Calculated properties

Crystal, Symmetry, Functional, Result
Na2Mg3Cl8, "R-3m, No. 166", DFT (r2SCAN), electron density of states mass 0.40 m_e; effective density of conduction states at 300 K 6.4e+18 per cm³; distance to the next conduction band 1.43 eV; hole mass 4.7 m_e; hole density of states mass 14 m_e; effective density of valence states at 300 K 1.4e+21 per cm³
Mn3Rh2Se8, C2/m, DFT (r2SCAN), electron density of states mass 0.92 m_e; effective density of conduction states at 300 K 2.2e+19 per cm³; distance to the next conduction band of its spin 0.08 eV; hole mass 1.0 m_e; hole density of states mass 1.0 m_e; effective density of valence states at 300 K 2.6e+19 per cm³
Rb2LiYBr6 elpasolite, -, r²SCAN+rVV10, electron density of states mass 4.0 m_e; effective density of conduction states at 300 K 2e+20 per cm³; distance to the next conduction band 0.00 eV; hole mass 1.5 m_e; hole density of states mass 6.3 m_e; effective density of valence states at 300 K 3.9e+20 per cm³
CaCd4O5, I4/m, DFT (r2SCAN), electron density of states mass 0.21 m_e; effective density of conduction states at 300 K 2.5e+18 per cm³; hole mass 1.4 m_e; hole density of states mass 8.7 m_e; effective density of valence states at 300 K 6.4e+20 per cm³; distance to the next valence band 0.00 eV
Cs2NaCmBr6, "Fm-3m, No. 225", r²SCAN+rVV10, electron density of states mass 19 m_e; effective density of conduction states at 300 K 2.1e+21 per cm³; distance to the next conduction band of its spin 0.12 eV; distance to the conduction bottom of the other spin 0.96 eV; hole mass 2.5 m_e; hole density of states mass 4.1 m_e
C16H13IN2S, "P-1, No. 2", r²SCAN+rVV10, electron density of states mass 6.3 m_e; effective density of conduction states at 300 K 4e+20 per cm³; distance to the next conduction band 0.20 eV; hole mass 16 m_e; hole density of states mass 11 m_e; effective density of valence states at 300 K 9e+20 per cm³
CaMg2VF8, "Cmmm, No. 65", r²SCAN+U, electron density of states mass 0.35 m_e; effective density of conduction states at 300 K 5.2e+18 per cm³; distance to the next conduction band of its spin 1.03 eV; distance to the conduction bottom of the other spin 0.21 eV; hole density of states mass 26 m_e; effective density of valence states at 300 K 3.2e+21 per cm³
Sm2Ti2O5S2, "I4/mmm, No. 139", DFT (r2SCAN), electron density of states mass 2.1 m_e; effective density of conduction states at 300 K 7.5e+19 per cm³; distance to the next conduction band 0.02 eV; hole mass 0.73 m_e; hole density of states mass 2.4 m_e; effective density of valence states at 300 K 9.4e+19 per cm³